Simulation summary

MgAg8Sn2 (space group P-1), neutral Ag vacancy (site 1 of 4), 33-atom cell, from the pure elements | r2SCAN | ΔEf 0.48 eV